Compound  Symmetry  System  Theory  Formation energy [eV]
HgCdSSe  P3m1  neutral V_Hg center, 36-atom supercell, referenced to the pure elements  GGA-PBE  2.09